actinium manganese germanide AcMnGe (P4/nmm, #129) / r²SCAN / magnetization μ_0M (r2SCAN) 0.00 T
OsFeBiKO6 (R3, #146) / r²SCAN / magnetization μ_0M (r2SCAN) 0.00 T
potassium iron gold fluoride K2FeAuF6 (Fm-3m, #225) / r²SCAN / magnetization μ_0M (r2SCAN) 0.00 T
chromium oxide bromide (CrOBr) (Pmmn, #59) / r²SCAN / magnetization μ_0M (r2SCAN) 0.64 T
KLiMnSe2 (I-4m2) / r²SCAN / magnetization μ_0M (r2SCAN) 0.00 T
vanadium iridium silicide VIrSi (Pnma, #62) / r²SCAN / magnetization μ_0M (r2SCAN) 0.00 T
ferric bromide (FeBr3) (R-3c, #167) / r²SCAN / magnetization μ_0M (r2SCAN) 0.00 T
lithium iron dioxide (LiFeO2) (P-6m2, #187) / r²SCAN / magnetization μ_0M (r2SCAN) 0.00 T
potassium osmium oxide KOsO3 (P63/mmc, #194) / r²SCAN / magnetization μ_0M (r2SCAN) 0.00 T
rubidium vanadium chloride RbVCl3 (P63/mmc, #194) / r²SCAN / magnetization μ_0M (r2SCAN) 0.00 T
tungsten manganese iron boride W4MnFeB4 (P4/m, #83) / r²SCAN / magnetization μ_0M (r2SCAN) 0.00 T
strontium bismuth manganese fluoride Sr3BiMnF5 (P4/nmm, #129) / r²SCAN / magnetization μ_0M (r2SCAN) 0.00 T